Computed values

Within transition-state theory on HSE06-D3(BJ)//r2SCAN+rVV10, MoO2Cl2 adsorbed on a full inhibitor layer of (dimethylamino)trimethylsilane (bound by SiMe3(NMe2) + H* → SiC3H9* + C2H7N; 2.5 per nm²), less one molecule per cell, on α-cristobalite SiO2(101) with 4.9 single silanols per nm² (1.63 nm² cell, gas at 10 Pa) (remark: not checked against measurements; with estimated vibrations) is found to have a log10(θ) at adsorption-desorption equilibrium for the intact molecule, 400 °C, reactions ignored of -7.8.